DFT results

## rhombohedral CdZnSeTe (space group #160), (10-10)-plane biaxial strain: +2.4%, cell clamped out of plane
DFT (r2SCAN) results
energy difference ΔE with respect to the unstrained lattice: 11.23 meV atom⁻¹
mean in-plane stress σ_∥ (positive = tensile): 2.470 GPa

## orthorhombic PdAuSn₈ (space group #21), (001)-plane biaxial strain: -2.25%, cell clamped out of plane
PET-MAD-S 1.6 (machine-learned potential) results
energy difference ΔE with respect to the unstrained lattice: 10.26 meV atom⁻¹
mean in-plane stress σ_∥ (positive = tensile): -3.105 GPa

## rhombohedral KNbO3 (space group R3m), -1% biaxial strain in the (0001) plane
DFT (LDA) results
energy difference ΔE with respect to the unstrained lattice: 2.599 meV atom⁻¹
mean in-plane stress σ_∥ (positive = tensile): -3.404 GPa

## orthorhombic Pb₄HfZrSn₂O₁₂ (space group #38), -1% isotropic strain within the (100) plane
DFT (r2SCAN) results
remark: doubtful: it includes the strain energy of another functional's geometry
energy difference ΔE with respect to the unstrained lattice: 3.720 meV atom⁻¹

## trigonal W₂S₃Se (space group #156), -0.5% isotropic strain within the (0001) plane
PBE+D3(BJ) results
energy difference ΔE with respect to the unstrained lattice: 0.807 meV atom⁻¹
mean in-plane stress σ_∥ (positive = tensile): -1.448 GPa

## AlSn (space group P-6m2), -3% uniaxial strain along [0001]
DFT (r2SCAN) results
remark: doubtful
energy difference ΔE with respect to the unstrained lattice: 8.431 meV atom⁻¹

## Fe3Co (space group Cmmm), +1.6% uniaxial strain along [100]
MEAM (force field) results
energy difference ΔE with respect to the unstrained lattice: 0.918 meV atom⁻¹
uniaxial stress σ (positive in tension): 1.577 GPa

## tetragonal LiOH (space group #129), under uniaxial strain of -2.4% in the [110] direction, other dimensions fixed
r2SCAN+D3(BJ) results
energy difference ΔE with respect to the unstrained lattice: 1.396 meV atom⁻¹
uniaxial stress σ (positive in tension): -2.253 GPa

## In4P3As (space group R3m), +2% biaxial strain in the (0001) plane
PET-OMAD-S (machine-learned potential) results
energy difference ΔE with respect to the unstrained lattice: 8.051 meV atom⁻¹
mean in-plane stress σ_∥ (positive = tensile): 2.417 GPa

## zincblende CdTe (space group #216), (001)-plane biaxial strain: -3%, cell clamped out of plane
Stillinger-Weber (force field) results
energy difference ΔE with respect to the unstrained lattice: 19.18 meV atom⁻¹
mean in-plane stress σ_∥ (positive = tensile): -3.185 GPa

## alpha-Mg₃Sb₂, (10-10)-plane biaxial strain: -3%, cell clamped out of plane
PW91 results
energy difference ΔE with respect to the unstrained lattice: 15.84 meV atom⁻¹
mean in-plane stress σ_∥ (positive = tensile): -3.377 GPa

## MgZnO2 (space group C2), -0.75% uniaxial strain along [010]
DFT-PBEsol results
energy difference ΔE with respect to the unstrained lattice: 0.118 meV atom⁻¹
uniaxial stress σ (positive in tension): -0.382 GPa

## rhombohedral Sb (space group R-3m), +2% biaxial strain in the (0001) plane, other dimensions held
DFT-PBEsol results
energy difference ΔE with respect to the unstrained lattice: 9.048 meV atom⁻¹
mean in-plane stress σ_∥ (positive = tensile): 2.377 GPa

## tetragonal Fe₄RhCo₃ (space group #123), -3.6% isotropic strain within the (001) plane
MACE-MPA-0 (machine-learned potential) results
energy difference ΔE with respect to the unstrained lattice: 20.93 meV atom⁻¹
mean in-plane stress σ_∥ (positive = tensile): -6.371 GPa

## monoclinic InGa₂AlO₆ (space group #8), (100)-plane biaxial strain: +1.5%, cell clamped out of plane
SevenNet-l3i5 (machine-learned potential) results
energy difference ΔE with respect to the unstrained lattice: 5.875 meV atom⁻¹
mean in-plane stress σ_∥ (positive = tensile): 5.246 GPa

## trigonal Se (space group #152), shear strain of +4.5% between the [11-20] and [1-100] directions
PBE+D3(BJ) results
energy difference ΔE with respect to the unstrained lattice: 2.063 meV atom⁻¹
σ_shear: 0.593 GPa